Computed values

r2SCAN on r2SCAN+rVV10 geometries run on SiO₂ (amorphous, 4.1 surface OH per nm²), Si atom (in C4H12NSi; bonded to N and 2 C, and to O of the surface) of the adsorbed product of the step O-H* + SiMe2(NMe2)2 → O-SiMe2(NMe2)* + HNMe2, 0.69 nm⁻² coverage (remark: one small patch, and a learned potential made the glass; the surface is metastable, as it has a lower form; the product may have lower forms) finished: ground-state q_Bader(Si) = 2.96 e, QTAIM charge of Si in the presence of the core hole, including the hole's charge = 2.44 e, adsorbate's uptake of Bader electrons in response to core ionisation (overstates the charge transfer) = 0.21